DFT results

Calculations on HgZnSSe (R3m) (-3.6% uniaxial strain along [0001]) with DFT (PBEsol) yield a mean transverse strain ε_trans of 1.306 %.

Calculations on Hf3TaSe7Te (P3m1, trigonal) (uniaxial strain ε = -1.5% along [0001]) with rVV10 yield a mean transverse strain ε_trans of 0.198 %.

With DFT (PBEsol), we obtain for ordered AlP0.25As0.5Sb0.25 (R3m, rhombohedral) (uniaxial strain ε = -0.5% along [0001]) a mean transverse strain ε_trans of 0.111 %.

Calculations on MoHf2C3 (P63mc, hexagonal) (uniaxial strain ε = +3% along [11-20]) with DFT (PBEsol) yield a mean transverse strain ε_trans of -1.484 %.

Calculations on BiSb3Te6 (R3m) (-0.5% uniaxial strain along [1-100]) with PBE+D3(BJ) yield a mean transverse strain ε_trans of 0.163 %.

With DFT (PBE), we obtain for 2H-AlN (uniaxial strain ε = -1% along [0001]) a mean transverse strain ε_trans of 0.202 %.

Calculations on ordered MnS0.5Te0.5 (Pm, monoclinic) (uniaxial strain ε = +0.75% along [100]) with DFT (PBEsol) yield a mean transverse strain ε_trans of -0.302 %.

Calculations on ordered WS0.75Se1.25 (P3m1, trigonal) (uniaxial strain ε = +2.25% along [0001]) with r2SCAN+D3(BJ) yield a mean transverse strain ε_trans of -0.071 %.

Calculations on InGaN2 (Pmc21) (-1.5% uniaxial strain along [001]) with DFT (PBE) (remark: doubtful) yield a mean transverse strain ε_trans of 0.431 %.

With DFT (PBE), we obtain for RuNiAl2 (P4/mmm) (+0.8% uniaxial strain along [001]) a mean transverse strain ε_trans of -0.221 %.

Calculations on InBNSb (R3m, rhombohedral) (uniaxial strain ε = -1.5% along [11-20]) with DFT (PBEsol) yield a mean transverse strain ε_trans of 0.351 %.

Calculations on LaPdRuSn2 (I-4m2, tetragonal) (uniaxial strain ε = -0.8% along [001]) with DFT (PBE) yield a mean transverse strain ε_trans of 0.372 %.